First-principles data

r2SCAN predicts that BaPd2In2Ga (space group P4/mmm) has a 11 component of the elastic stiffness tensor in Voigt notation of 168 GPa, a 12 component of the elastic stiffness tensor in Voigt notation of 27.0 GPa, a 13 component of the elastic stiffness tensor in Voigt notation of 24.3 GPa, a 33 component of the elastic stiffness tensor in Voigt notation of 87.1 GPa, a 44 component of the elastic stiffness tensor in Voigt notation of 24.9 GPa and a 66 component of the elastic stiffness tensor in Voigt notation of 6.6 GPa. r2SCAN predicts that ordered Ba$_{0.75}$Sr$_{0.25}$MoO$_{4}$ (space group No. 1) has an incompressibility of 65 GPa. r2SCAN gives Sc$_{6}$Pt$_{13}$In$_{4}$ (space group No. 229) an interband contribution to ε$_{2}$ at 0.5 eV of 51, an interband contribution to ε$_{2}$ at 0.75 eV of 43, an interband contribution to ε$_{2}$ at 1 eV of 32, an interband contribution to ε$_{2}$ at 1.25 eV of 22, an interband contribution to ε$_{2}$ at 1.5 eV of 19 and an interband contribution to ε$_{2}$ at 2 eV of 23. r2SCAN gives RhPdZnAl (space group No. 99) a principal component of the electric field gradient at the zinc site of 0.35 ×10²¹ V/m², a Zn-site field-gradient asymmetry parameter of 0.00, a magnitude of the Zn quadrupole coupling constant of 1.02 MHz, a highest nuclear quadrupole resonance frequency of zinc of 0.307 MHz, a principal component of the electric field gradient at the aluminum site of 0.31 ×10²¹ V/m² and an Al-site field-gradient asymmetry parameter of 0.00. r2SCAN gives La$_{2}$Co$_{2}$SiC (space group No. 71) a normalized volume derivative of the magnetic moment, (V/M)(dM/dV) of 5.72 and a bulk modulus (K) of 95.4 GPa. r²SCAN+rVV10 predicts that HgIn3F3 (space group P21/m) has an interband contribution to ε$_{2}$ at 0.5 eV of 35, an interband contribution to ε$_{2}$ at 0.75 eV of 13, an interband contribution to ε$_{2}$ at 1 eV of 8.6, an interband contribution to ε$_{2}$ at 1.25 eV of 6.6, an interband contribution to ε$_{2}$ at 1.5 eV of 5.9 and an interband contribution to ε$_{2}$ at 2 eV of 8.6. r2SCAN predicts that Ti$_{5}$NbZn$_{2}$ (space group No. 139) has a density of states at the Fermi energy of 1.09 per eV per atom. r2SCAN predicts that Pd$_{8}$CuBi$_{2}$ (space group No. 12) has a principal component of the electric field gradient at the copper site of -3.26 ×10²¹ V/m², a Cu-site field-gradient asymmetry parameter of 0.03, a magnitude of the Cu quadrupole coupling constant of 17.3 MHz, a highest nuclear quadrupole resonance frequency of copper of 8.67 MHz, a principal component of the electric field gradient at the bismuth site of -9.50 ×10²¹ V/m² and a Bi-site field-gradient asymmetry parameter of 0.94. r²SCAN+rVV10 gives K$_{4}$HgBi$_{2}$ (space group No. 166) a density of states effective mass for electrons of 0.22 m_e, a conduction band effective density of states N$_{c}$ at 300 K of 2.6e+18 cm^-3, a CB1–CB2 separation of 1.66 eV, an effective mass (holes) of 2.6 m_e, an effective hole mass for density of states calculations of 9.0 m_e and an effective valence band density of states (300 K) of 6.7e+20 cm^-3. r2SCAN predicts that Ta$_{10}$Ge$_{6}$C (space group No. 162) has a CIE 1976 lightness of 79, a CIELAB a* of -2, a b* (CIELAB color) of 7 and a C* (CIELAB color) of 7. r2SCAN gives La$_{3}$O$_{2}$N (space group No. 70) a CIE 1976 lightness of 75, a CIELAB a* of 17, a b* (CIELAB color) of 82 and a C* (CIELAB color) of 84. r2SCAN gives HfNiB$_{3}$ (space group No. 63) a heat of formation of -0.64 eV atom⁻¹. r2SCAN gives In$_{4}$Sn$_{3}$ (space group No. 166) a total DOS at the Fermi energy calculated with SOC of 0.51 per eV per atom. HSE06 gives SrCuF$_{4}$ (space group No. 36) a theoretical min. direct gap of 4.70 eV. r²SCAN+rVV10 shifted to the HSE06 gap predicts that Li$_{2}$AgAsSe$_{4}$ (space group No. 82) has a refractive index extrapolated to infinite wavelength of 2.53, a clamped-ion dielectric permittivity ε(∞) of 6.39, a n at 589 nm of 3.19, a birefringence Δn at long wavelengths of 0.127, a birefringence (λ = 589 nm) of 0.337 and a photon energy hν at the 1 per micron onset of direct absorption of 2.00 eV. r2SCAN gives CaPdAgIn (space group No. 216) a number of electrons in occupied 5p states per In atom of 2.7 and an occupied In 5p band centre relative to E$_{F}$ of -2.33 eV. r2SCAN predicts that Pd$_{8}$Zn$_{2}$S (space group No. 71) has a worst-axis resistivity scaling figure of merit ρ$_{0}$ × λ of 18.3 ×10⁻¹⁶ Ω m². r2SCAN gives U$_{4}$RhGa$_{12}$ (space group No. 229) a mean atomic volume of 18.7 Å³/atom. GW (G0W0 from r²SCAN) predicts that ordered Sr$_{0.75}$Ca$_{0.25}$O (space group No. 221) has a theoretical band gap E$_{g}$ of 5.80 eV. r2SCAN predicts that CdInCrS4 (space group Imma) has a number of electrons in occupied 4d states per Cd atom of 10, an occupied Cd 4d band centre relative to the VBM of -7.86 eV, a number of electrons in occupied 5s states per In atom of 0.9, an occupied In 5s band centre relative to the VBM of -6.07 eV, a number of electrons in occupied 5p states per In atom of 1.6 and a number of electrons in occupied 3d states per Cr atom of 4.6. r2SCAN predicts that SrIn$_{4}$Ga$_{3}$ (space group No. 123) has a reflectance (λ = 450 nm) of 69 %, a reflectance (λ = 550 nm) of 66 %, a reflectance (λ = 633 nm) of 64 % and a reflectance (λ = 650 nm) of 64 %. r²SCAN+rVV10 predicts that ordered Cs$_{1.5}$K$_{0.5}$NpTe$_{3}$ (space group No. 12) has a mean Bader effective charge Q$_{B}$ of Cs of 0.76 e, a mean Bader effective charge Q$_{B}$ of K of 0.78 e, a mean Bader effective charge Q$_{B}$ of Np of 1.74 e and a mean Bader effective charge Q$_{B}$ of Te of -1.09 e. r2SCAN predicts that Mn2NiAuN (space group P4/mmm) has an unscreened free-carrier plasma energy ħω_p of 3.31 eV, a smallest eigenvalue of the unscreened plasma frequency tensor of 2.12 eV, a lowest plasmon energy of 11.09 eV, a solar absorptivity of the opaque material of 48 %, a T$_{vis}$ of a 10 nm film of 24 % and an energy width ΔE of the hyperbolic window of 0.00 eV. r²SCAN+rVV10 gives C$_{17}$H$_{18}$N$_{2}$S$_{2}$ (space group No. 2) a nearest-neighbour C–H distance of 1.08 Å, a nearest-neighbour C–N distance of 1.32 Å, a minimum C–C interatomic distance of 1.39 Å and a nearest-neighbour C–S distance of 1.82 Å.